Simulation summary

Calculations on tetragonal RhIn₃ (P4₂/mnm) (+2.25% biaxial strain in the (110) plane) with PBEsol yield an electronic density of states near the Fermi level (within about 0.4 eV) of 0.364 states/eV per atom, an E_strained − E_unstrained of 10.53 meV atom⁻¹ and an average of the two in-plane principal stresses (tension taken as positive) of 3.295 GPa.
With LDA, we obtain for AgSb2F12 (P-1) (remark: doubtful: the average over energy may be far from the value at the Fermi level itself, and can even change the other way) an electronic density of states near the Fermi level (within about 0.4 eV) of 0.257 states/eV per atom.
Calculations on BaCa3Rh6Cu2 (R3m) (-3.6% uniaxial strain along [0001], other dimensions held) with PBEsol yield an electronic density of states near the Fermi level (within about 0.4 eV) of 0.884 states/eV per atom, an E_strained − E_unstrained of 13.20 meV atom⁻¹ and a tension-positive uniaxial stress of -7.098 GPa.
With r2SCAN, we obtain for monoclinic Mn₇Al₂O₆ (C2/m) an electronic density of states near the Fermi level (within about 0.4 eV) of 0.403 states/eV per atom, a spin polarization P close to the Fermi level of 29.77 % and a maximum spin magnetic moment on a single atom of 3.865 μB.
With TM, we obtain for orthorhombic Fe₃PtNi₂ (Pmma) an electronic density of states near the Fermi level (within about 0.4 eV) of 0.673 states/eV per atom, a spin polarization P close to the Fermi level of -39.96 % and a maximum spin magnetic moment on a single atom of 2.803 μB.
Calculations on orthorhombic La₂NiSb (Pnma) with HSE06 yield an electronic density of states near the Fermi level (within about 0.4 eV) of 0.613 states/eV per atom.
With PBEsol, we obtain for SrPtPb (P213) an electronic density of states near the Fermi level (within about 0.4 eV) of 0.530 states/eV per atom.
With v2-sregTM, we obtain for monoclinic Cu₂ZnSnS₃Se (Cc) an electronic density of states near the Fermi level (within about 0.4 eV) of 0.296 states/eV per atom.